Calculations on cubic tantalum(IV) carbide (space group Fm-3m) (stretched along [110], otherwise unconstrained) with DFT (r2SCAN) (remark: past the first instability in r2SCAN) yield a d(Ta–C) of the most stretched bond at tensile strain ε = 10% of 2.313 Å, a d(Ta–C) of the most stretched bond at tensile strain ε = 12.5% of 2.336 Å, a d(Ta–C) of the most stretched bond at tensile strain ε = 15% of 2.360 Å, a d(Ta–C) of the most stretched bond at tensile strain ε = 17.5% of 2.385 Å, a d(Ta–C) of the most stretched bond at tensile strain ε = 20% of 2.410 Å and a d(Ta–C) of the most stretched bond at tensile strain ε = 22.5% of 2.435 Å.